First-principles data

When V4CrSe4 (space group I4/m) is calculated with PET-OMat-S (machine-learned potential), the elastic constant C44 is 37.64 GPa and the ν_H is 0.254.
When Mg2Ga2S2Se3 (space group P-3m1) is calculated with r2SCAN+D3(BJ), the volume is 21.8 Å^3/atom.
When Sc3Sb2Se (space group Immm) is calculated with HSE12s+SOC, the electronic density of states near the Fermi level (within about 0.2 eV) is 0.283 states/eV per atom.
When Cd5S2SeTe2 (space group I4mm) is calculated with DFT-r2SCAN, the electronic density of states near the Fermi level (within about 0.2 eV) is 0.138 states/eV per atom.
When Ba2CuP2 (space group Cmc2_1) (+4.5% shear strain between [100] and [001]) is calculated with DFT-HSE06, the calculated energy band gap is 0.00 eV.
We ran PET-OMat-S (machine-learned potential) on NbCu2Al (space group Fm-3m) (remark: without LO-TO splitting) and found that its highest optical phonon frequency at Γ is 259 cm^-1.
We ran PBEsol+DMFT on zinc-blende manganese(II) telluride (+0.75% biaxial strain in the (111) plane) and found that its largest screened d-shell local moment in the paramagnetic phase is 4.261 μ_B and its max. instantaneous d moment is 4.318 μ_B.
We ran DFT-r2SCAN on Fe2Ni9Sn (space group P4/mmm) and found that its volume is 11.4 Å^3/atom.